Task: estimate the DFT-r2SCAN result for the 13 O atoms (those within 4 Å of the defect) at an O vacancy holding one H (charge +1; as H on metal; the missing O was bonded to 1 In, 1 Ga and 2 Zn; nearest metals Zn at 2.0 Å, Zn at 2.0 Å, Ga at 2.2 Å, In at 2.9 Å and Zn at 3.1 Å) in amorphous indium gallium zinc oxide with an atomic ratio of In:Ga:Zn = 2:1:2 (remark: not checked against measurements; a learned potential made the glass; includes a lasting rearrangement of the glass; without the cell's charged background, about 0.2 eV higher per unit of positive charge).
Answer: average O 1s XPS binding-energy shift (initial-state approximation, referenced to the same atoms without the defect) 0.17 eV

Q: What does PBEsol on HSE06 geometries give for the model's 3 O atoms bonded to two Sn in the rutile SnO2 in a stack of amorphous SiO2 on rutile SnO2(101) (remark: atoms' shifts narrowly missed their lab check; one small model of the interface)?
A: The mean initial-state O 1s binding-energy shift (relative to the mean line inside the rutile SnO2) is -1.24 eV, the lowest initial-state O 1s binding-energy shift (relative to the mean line inside the rutile SnO2) is -1.53 eV and the highest initial-state O 1s binding-energy shift (relative to the mean line inside the rutile SnO2) is -0.94 eV.

Task: estimate the DFT-r2SCAN result for the 15 O atoms (those within 4 Å of the defect) at an O vacancy holding one H (charge -1; as H on metal; the missing O was bonded to 1 Ga and 3 Zn; nearest metals Zn at 2.0 Å, Ga at 2.0 Å, In at 2.1 Å, Zn at 2.8 Å and Ga at 2.9 Å) in amorphous InGaZnO4 (cooled at 3 K/ps) (remark: not checked against measurements; a learned potential made the glass; metals trap two of the electrons, and in HSE06 such forms are almost never as stable as charge +1; without the cell's charged background, about 0.2 eV higher per unit of positive charge).
Answer: average O 1s XPS binding-energy shift (initial-state approximation, referenced to the same atoms without the defect) -0.15 eV

Task: estimate the DFT-r2SCAN result for the 13 O atoms (those within 4 Å of the defect) at an O vacancy holding one H (charge +1; as H on metal; the missing O was bonded to 1 Ga and 3 Zn; nearest metals Zn at 1.8 Å, Zn at 1.9 Å, Zn at 2.3 Å, Ga at 2.8 Å and Zn at 3.3 Å) in amorphous indium gallium zinc oxide with an atomic ratio of In:Ga:Zn = 1:3:6 (remark: not checked against measurements; a learned potential made the glass; without the cell's charged background, about 0.2 eV higher per unit of positive charge).
Answer: average O 1s XPS binding-energy shift (initial-state approximation, referenced to the same atoms without the defect) 0.10 eV

Q: What does DFT-r2SCAN give for the 12 O atoms (those within 4 Å of the defect) at an O vacancy holding one H (charge +1; as H on metal; the missing O was bonded to 1 In, 2 Ga and 1 Zn; nearest metals Zn at 1.9 Å, In at 2.0 Å, Ga at 2.4 Å, Ga at 2.9 Å and Ga at 3.2 Å) in amorphous In-Ga-Zn oxide (In:Ga:Zn = 1:2:1) (remark: not checked against measurements; a learned potential made the glass; includes a lasting rearrangement of the glass; without the cell's charged background, about 0.2 eV higher per unit of positive charge)?
A: The average O 1s XPS binding-energy shift (initial-state approximation, referenced to the same atoms without the defect) is 0.07 eV.

Q: What does DFT-r2SCAN give for the 12 non-hydroxyl O atoms (those within 4 Å of the defect) at interstitial H (charge -1; as a hydroxyl; nearest metals In at 2.4 Å, In at 2.5 Å, Ga at 2.9 Å, Ga at 2.9 Å and In at 3.1 Å) in amorphous indium gallium zinc oxide with an atomic ratio of In:Ga:Zn = 4:2:3 (remark: not checked against measurements; a learned potential made the glass; it may ionize in a larger cell; metals trap two of the electrons, and in HSE06 such forms are almost never as stable as charge +1; includes a lasting rearrangement of the glass; without the cell's charged background, about 0.2 eV higher per unit of positive charge)?
A: The average O 1s XPS binding-energy shift (initial-state approximation, referenced to the same atoms without the defect) is 0.13 eV.

Q: What does DFT-r2SCAN give for the 11 O atoms (those within 4 Å of the defect) at interstitial H (charge -1; as H on metal; nearest metals Zn at 1.7 Å, Zn at 1.7 Å, In at 2.7 Å, In at 3.0 Å and Zn at 3.0 Å) in amorphous oxide of In and Zn in the atomic ratio 1:5 (remark: not checked against measurements; a learned potential made the glass; usually not the lowest form at this charge; without the cell's charged background, about 0.2 eV higher per unit of positive charge)?
A: The average O 1s XPS binding-energy shift (initial-state approximation, referenced to the same atoms without the defect) is -0.01 eV.

Task: estimate the DFT-r2SCAN result for the 11 O atoms (those within 4 Å of the defect) at an O vacancy (charge 0; the missing O was bonded to 1 In, 1 Ga and 1 Zn; nearest metals Ga at 1.4 Å, In at 1.8 Å, Zn at 2.0 Å, In at 3.6 Å and In at 3.8 Å) in amorphous indium gallium zinc oxide with an atomic ratio of In:Ga:Zn = 2:1:1 (remark: not checked against measurements; a learned potential made the glass).
Answer: average O 1s XPS binding-energy shift (initial-state approximation, referenced to the same atoms without the defect) 0.05 eV

Q: What does DFT-r2SCAN give for the 11 O atoms (those within 4 Å of the defect) at an O vacancy (charge 0; the missing O was bonded to 2 In and 1 Ga; nearest metals Ga at 1.7 Å, In at 1.9 Å, In at 2.0 Å, Ga at 3.7 Å and In at 3.7 Å) in amorphous oxide of In and Ga in the atomic ratio 1:1 (remark: not checked against measurements; a learned potential made the glass; the structure isn't a minimum in HSE06)?
A: The average O 1s XPS binding-energy shift (initial-state approximation, referenced to the same atoms without the defect) is 0.08 eV.

Task: estimate the PBEsol on HSE06 geometries result for the model's 2 O atoms bonded to three Zn in the amorphous InGaZn4O7 in a stack of amorphous HfO2 on an amorphous InGaZn4O7 substrate (remark: atoms' shifts narrowly missed their lab check; one small model of the interface).
Answer: average O 1s binding-energy shift in the initial-state approximation, referenced to the mean of the oxygen atoms inside the amorphous InGaZn4O7 -0.37 eV, minimum initial-state O 1s core-level shift relative to the mean line inside the amorphous InGaZn4O7 -0.55 eV and maximum initial-state O 1s XPS chemical shift, measured from the mean peak position inside the amorphous InGaZn4O7 -0.19 eV

Task: estimate the DFT-r2SCAN result for the 11 O atoms (those within 4 Å of the defect) at an O vacancy (charge 0; the missing O was bonded to 1 In, 1 Ga and 2 Zn; nearest metals Ga at 1.4 Å, Zn at 1.4 Å, In at 2.5 Å, Zn at 2.7 Å and Zn at 3.4 Å) in amorphous indium gallium zinc oxide with an atomic ratio of In:Ga:Zn = 1:3:2 (remark: not checked against measurements; a learned potential made the glass).
Answer: average O 1s XPS binding-energy shift (initial-state approximation, referenced to the same atoms without the defect) -0.01 eV

Task: estimate the DFT-r2SCAN result for the 14 O atoms (those within 4 Å of the defect) at an O vacancy holding one H (charge +1; as H on metal; the missing O was bonded to 2 In and 1 Ga; nearest metals In at 2.0 Å, In at 2.1 Å, Ga at 2.8 Å, In at 3.1 Å and Ga at 3.2 Å) in amorphous oxide of In and Ga in the atomic ratio 2:1 (remark: not checked against measurements; a learned potential made the glass; includes a lasting rearrangement of the glass; without the cell's charged background, about 0.2 eV higher per unit of positive charge).
Answer: average O 1s XPS binding-energy shift (initial-state approximation, referenced to the same atoms without the defect) -0.01 eV